Calculated properties

## HfSe$_6$Ta$_2$ [#12], sheet, 2-layer-thick film
HISS results
work function φ: 5.07 eV

## (110)-oriented Ag$_4$SbSn surface [#123], film 5.2 angstroms in thickness
HSE results
work function φ: 4.52 eV

## (110)-oriented Co$_2$ScTi surface [#225], film 8.5 angstroms in thickness
optPBE-vdW results
work function φ: 4.09 eV

## (11$\bar{2}$0)-oriented MgPd$_4$Sc$_2$Sn surface [#166], film 6.8 angstroms in thickness
GGA-PBEsol results
work function φ: 4.13 eV

## Pt3Ni4 [Immm], (010) surface, 5.4 Å film
r²SCAN results
work function φ: 5.03 eV

## RhSi$_2$Y$_2$, (100) film, film thickness ~13 Å, plane indexed on the ordered lattice, Lu replacing the outermost Y atoms
r²SCAN results
work function φ: 3.65 eV

## (100)-oriented Ir$_8$Ni surface [#139], film 8.1 angstroms in thickness
LDA results
work function φ: 4.62 eV

## Ir$_2$Ti$_3$W, (110) film, t$_{film}$ ≈ 9 Å, surface ∥ parent {110}_cubic, outermost Ir → Ni
GGA-PBEsol results
work function φ: 4.35 eV

## (110)-oriented OsP$_4$Ru surface [#10], film 10.1 angstroms in thickness
HSE results
remark: doubtful
work function φ: 4.92 eV

## SrPt2GaGe [P4/nmm], (100) surface, 8.6 Å film
TM results
work function φ: 3.62 eV

## (001)-oriented Ir$_2$SiZr surface [#63], film 10.3 angstroms in thickness
HSE results
work function φ: 4.36 eV

## (11$\bar{2}$0)-oriented BiPSc$_2$ surface [#160], film 5.6 angstroms in thickness
HSE results
remark: doubtful: the run may have ended in a false, metastable or unconverged electronic or spin state
work function φ: 3.99 eV

## (100)-oriented NiPt$_2$Ta surface [#59], film 11.0 angstroms in thickness
r²SCAN results
work function φ: 4.99 eV

## Ti2Rh [I4/mmm], (110) surface, 10.7 Å film
OFR2 results
work function φ: 4.14 eV

## (100)-oriented PtTi$_5$Zn$_2$ surface [#139], film 5.7 angstroms in thickness
GGA-PBEsol results
work function φ: 4.08 eV

## Ca3Mg2In2, (001) film, about 10 Å thick (on the ordered crystal's own axes)
r²SCAN results
work function φ: 2.46 eV

## (10$\bar{1}$0)-oriented AgCa$_3$Ga$_3$Sn$_2$ surface [#189], film 6.3 angstroms in thickness
r²SCAN results
work function φ: 3.49 eV

## (110)-oriented CN$_2$Ti$_3$ surface [#63], film 8.0 angstroms in thickness
r2SCAN+rVV10 results
work function φ: 3.68 eV

## CuSnSb [F-43m], (110) surface, 9.1 Å film
HSE results
work function φ: 4.52 eV

## (100)-oriented GdOs$_2$Si$_2$ surface [#139], film 4.1 angstroms in thickness
GGA-PBEsol results
work function φ: 4.45 eV

## Hf3RhAu2Al3 [P-62m], (10-10) surface, 11.5 Å film
MS-B86bl results
work function φ: 3.55 eV

## (001)-oriented BiO$_6$Pb$_2$Ru surface [#14], film 4.2 angstroms in thickness
GGA-PBEsol results
remark: not the ground state
work function φ: 4.27 eV

## (11$\bar{2}$0)-oriented Co$_2$Ga$_4$IrNi surface [#166], film 8.2 angstroms in thickness
GGA-PBEsol results
work function φ: 4.97 eV

## HfS$_3$Se$_3$Sn$_2$, neutral S vacancy (V$_{\mathrm{S}}$) (next to 1 Hf and 2 Sn) in a sheet, 27-atom supercell
TM results
work function φ: 4.99 eV